Within r2SCAN+rVV10, a surface Ru atom (bonded to 6 Al and 4 Ru, and to Cl of the adsorbate; 0.2 Å above the adsorbate-free surface's top heavy atom; one of 4 alike) beside intact adsorbed WCl5 on clean RuAl(110) (surface coverage 1.00 nm⁻²) (remark: at best metastable, as a reacted form is lower) is found to have a shortest bond length Ru-Al of 2.55 Å, a longest bond length Ru-Al of 2.71 Å, a shortest bond length Ru-Ru of 3.00 Å, a longest bond length Ru-Ru of 3.13 Å and a bond length Ru-Cl (to the adsorbate) of 2.37 Å.